Computed values

When V_O near the a-La2O3/a-SiO2 interface (1.6 Å into the amorphous SiO2 from interface 1) is calculated with DFT-HSE06 (remark: one site in one model; shallow levels aren't counted; the defect moves or rebonds away from this site), the most stable defect charge state with the Fermi energy at the amorphous La2O3 valence-band edge is 2 e and the q at EF = E_CBM of amorphous La2O3 is 0.00 e.

When V_O near the a-La2O3/a-HfO2 interface (2.3 Å into the amorphous HfO2 from interface 1, at a site bonded to 3 Hf) is calculated with HISS (remark: one site in one model; shallow levels aren't counted; a lower structure may be missing), the most stable defect charge state with the Fermi energy at the amorphous La2O3 valence-band edge is 2 e and the q at EF = E_CBM of amorphous La2O3 is 0.00 e.